First-principles data

Crystal  Case  Theory  Remark  O K-edge XANES onset energy at σ = 0.25 Mb [eV]  O K-edge absorption centroid position in the 528–548 eV window [eV]  Position of the 1st of 2 absorption peaks at the O K edge [eV]  E_peak (O K-edge XAS, 2nd of 2 peaks) [eV]
InGaZnO4 in a low-density amorphous state at 4.75 g/cm³  O atom (neighbours Ga at 1.82 Å (which has 4 O), Zn at 1.94 Å (4 O), In at 2.04 Å (4 O)), melt-quench model no. 2, without defects, 1 eV smearing, energy calibration from the experimental ZnO peak position  r2SCAN with a full core hole  such values missed their lab check; a learned potential made the glass  531.66  538.62  537.5  542.2